Calculated properties

α-Al2O3 (R-3c), Hg on Al's site, charge +1, spin 1, about C3 symmetry, nucleus: O with 3 Al at 1.84 to 1.97 Å and 1 Hg at 2.06 Å, 2.06 Å from the atom with the most spin, mean of 3 alike / HSE06 / p-projected spin magnetization within the atom's PAW sphere: 0.195 electrons
monoclinic HfO2 (P21/c), Va_{O}-Sr_{Hf}, charge +1, spin 1/2, on the O site with 3 Hf at a mean 2.08 Å, about C1 symmetry, nucleus: O with 2 Hf at 2.06 to 2.21 Å and 1 Sr at 2.34 Å, with the most spin / HSE06 (remark: this charge is never the stable one) / p-projected spin magnetization within the atom's PAW sphere: 0.583 electrons
wurtzite AlN, Zr_{Al}-Ge_{Al}, charge -1, spin 1/2, about Cs symmetry, nucleus: N with 3 Al at 1.88 to 1.90 Å and 1 Ge at 1.98 Å, 4.09 Å from the atom with the most spin, mean of 2 alike / HSE06 / p-projected spin magnetization within the atom's PAW sphere: 0.012 electrons